DFT results

Hf₄CN₃ (C2/m), neutral C vacancy defect, pure-element reservoirs, 48-atom supercell
functional: DFT-r2SCAN
formation energy E_f: 2.42 eV

InAl₅As₆ (C2)
functional: DFT-HSE06
a: 5.750 Å
cell length b: 17.24 Å
lattice parameter c: 5.750 Å

Y2HfN3 (I4/mmm), (110) surface, 9.5 Å film
functional: DFT-r2SCAN
mean nearest-neighbour distance: 2.252 Å
film thickness measured between the outermost atomic centers: 7.185 Å
shortest interatomic distance: 2.106 Å

YAuO (P4/nmm)
functional: DFT-PBEsol
frequency of the lowest Γ-point optical mode (negative values denote imaginary frequencies): 46.95 cm^-1

In₅Sn₂Bi₄ (P2/m)
functional: DFT (LDA)
density of states within about 0.4 eV of the Fermi energy: 0.517 states/eV per atom

Mg₂IrSi₂ (P4/mbm)
functional: HSE12s
density of states within about 0.4 eV of the Fermi energy: 0.138 states/eV per atom

Ga4PSb3 (Cm)
functional: DFT-r2SCAN
average volume per atom: 26.6 A^3/atom

Hf5Ti3C8 (P1), neutral C vacancy (site 7 of 8), 48-atom cell, from the pure elements
functional: MACE-MPA-0 (machine-learned potential)
formation energy E_f: 0.72 eV